Computed values

compound & space group & theory & result \\
\hline
Ga$_3$Ir$_4$MgY$_2$ & P$\bar{4}$m2 & r2SCAN & nearest-neighbour Ir–Ga distance 2.43 Å; nearest-neighbour Mg–Ir distance 2.56 Å; nearest-neighbour Y–Ga distance 3.15 Å \\
LaPd8Al4 & I4/mmm & r2SCAN & nearest-neighbour Pd–Al distance 2.59 Å; nearest-neighbour La–Pd distance 2.98 Å \\
AgIn$_6$Sn & P$\bar{1}$ & r2SCAN & nearest-neighbour Ag–In distance 2.85 Å; nearest-neighbour In–Sn distance 3.00 Å \\
O$_6$PtSbZn & P$\bar{3}$1c & r2SCAN & nearest-neighbour Pt–O distance 1.98 Å; nearest-neighbour Sb–O distance 2.00 Å; nearest-neighbour Zn–O distance 2.13 Å \\
AgKNaPS$_4$ & I$\bar{4}$ & r2SCAN & nearest-neighbour P–S distance 2.06 Å; nearest-neighbour Ag–S distance 2.57 Å; nearest-neighbour Na–S distance 2.77 Å; nearest-neighbour K–S distance 3.34 Å \\
TiSiSe & P4/nmm & r2SCAN & distance between nearest silicon atoms 2.42 Å; nearest-neighbour Ti–Se distance 2.65 Å \\
Mg$_4$Ni$_2$Sn$_5$ & P2/m & r2SCAN & nearest-neighbour Ni–Sn distance 2.61 Å; nearest-neighbour Mg–Ni distance 2.64 Å; distance between nearest tin atoms 3.07 Å \\
ordered V$_3$Ge$_{0.75}$Si$_{0.25}$ & Pmmm & r2SCAN & distance between nearest vanadium atoms 2.29 Å; nearest-neighbour V–Si distance 2.60 Å; nearest-neighbour V–Ge distance 2.64 Å \\
FeVZr & Imma & r2SCAN & nearest-neighbour V–Fe distance 2.55 Å; nearest-neighbour Zr–Fe distance 2.95 Å \\
AgAu$_2$ & P$\bar{3}$m1 & r2SCAN & distance between nearest gold atoms 2.80 Å; distance between nearest silver atoms 2.82 Å \\
IrMnNi$_2$ & I$\bar{4}$m2 & r2SCAN & nearest-neighbour Mn–Ni distance 2.57 Å; nearest-neighbour Ni–Ir distance 2.57 Å \\
cubic CsGeBr3 & Pm-3m & r2SCAN+rVV10 & nearest-neighbour Ge–Br distance 2.75 Å; nearest-neighbour Cs–Br distance 3.88 Å \\
La8Rh2Ir3 & C2/m & r2SCAN & nearest-neighbour La–Ir distance 2.80 Å; nearest-neighbour La–Rh distance 2.88 Å \\
K3USn2Te6 & C2/m & r2SCAN+rVV10 & nearest-neighbour U–Te distance 3.01 Å; nearest-neighbour Sn–Te distance 3.16 Å; nearest-neighbour K–Te distance 3.47 Å \\
AlCu$_2$La$_2$Mg$_3$ & Cm & r2SCAN & nearest-neighbour Cu–Al distance 2.57 Å; nearest-neighbour Mg–Cu distance 2.61 Å; nearest-neighbour La–Cu distance 2.86 Å \\
C12H8Ag2FeN8 & C2/c & r2SCAN+rVV10 & nearest-neighbour C–H distance 1.08 Å; nearest-neighbour C–N distance 1.16 Å; nearest-neighbour Fe–N distance 1.89 Å; nearest-neighbour Ag–C distance 2.05 Å \\
Co$_3$Ti$_2$ & I4/mmm & r2SCAN & distance between nearest cobalt atoms 2.52 Å; nearest-neighbour Ti–Co distance 2.55 Å \\
OP$_2$Sr$_4$ & Cmce & r2SCAN+rVV10 & nearest-neighbour Sr–O distance 2.41 Å; nearest-neighbour Sr–P distance 3.03 Å \\
BaBr$_8$CeNa$_2$ & P2/m & r2SCAN+rVV10 & nearest-neighbour Ce–Br distance 2.78 Å; nearest-neighbour Na–Br distance 2.85 Å; nearest-neighbour Ba–Br distance 3.07 Å \\
CuGa$_2$Ta & P4/mmm & r2SCAN & nearest-neighbour Cu–Ga distance 2.72 Å; nearest-neighbour Ta–Ga distance 2.72 Å \\
HfNa$_2$O$_6$W & R$\bar{3}$ & r2SCAN & nearest-neighbour W–O distance 1.92 Å; nearest-neighbour Hf–O distance 2.07 Å; nearest-neighbour Na–O distance 2.38 Å \\
Ca$_2$PbSe$_3$ & Immm & r2SCAN+rVV10 & nearest-neighbour Ca–Se distance 2.95 Å; nearest-neighbour Pb–Se distance 3.00 Å \\
Al$_3$IrPd$_2$ & P4/mmm & r2SCAN & nearest-neighbour Ir–Al distance 2.60 Å; nearest-neighbour Pd–Al distance 2.63 Å \\
Er$_3$Ga$_2$Ni$_6$ & Im$\bar{3}$m & r2SCAN & nearest-neighbour Ni–Ga distance 2.44 Å; nearest-neighbour Er–Ni distance 2.72 Å \\
HgNiO$_6$Pu & C2/c & r2SCAN+U & nearest-neighbour Ni–O distance 1.86 Å; nearest-neighbour Pu–O distance 1.88 Å; nearest-neighbour Hg–O distance 2.01 Å \\
TlPuO(AsO4) & C2/c & r2SCAN+U & nearest-neighbour As–O distance 1.69 Å; nearest-neighbour Pu–O distance 2.10 Å; nearest-neighbour Tl–O distance 2.64 Å \\
Ce$_2$RbSe$_6$Tl$_3$ & C2/m & r2SCAN+rVV10 & nearest-neighbour Ce–Se distance 2.68 Å; nearest-neighbour Tl–Se distance 3.09 Å; nearest-neighbour Rb–Se distance 3.29 Å \\
Cu$_4$K$_2$La$_4$S$_9$ & C2/m & r2SCAN & nearest-neighbour Cu–S distance 2.26 Å; nearest-neighbour La–S distance 2.80 Å; nearest-neighbour K–S distance 3.25 Å \\
Mg$_3$Zr$_2$ & R$\bar{3}$m & r2SCAN & distance between nearest magnesium atoms 3.09 Å; distance between nearest zirconium atoms 3.09 Å \\
magnesium indium telluride & I$\bar{4}$2m & r2SCAN+rVV10 & nearest-neighbour Mg–Te distance 2.80 Å; nearest-neighbour In–Te distance 2.81 Å \\
C$_{18}$H$_{12}$CuN$_6$S$_4$ & P$\bar{1}$ & r2SCAN+rVV10 & nearest-neighbour N–H distance 1.02 Å; nearest-neighbour C–H distance 1.08 Å; nearest-neighbour C–N distance 1.16 Å; distance between nearest carbon atoms 1.38 Å; nearest-neighbour C–S distance 1.73 Å; nearest-neighbour Cu–S distance 2.25 Å \\
AgPbMnBr6 & P312 & r2SCAN+U+rVV10 & nearest-neighbour Mn–Br distance 2.67 Å; nearest-neighbour Ag–Br distance 2.74 Å; nearest-neighbour Pb–Br distance 2.99 Å \\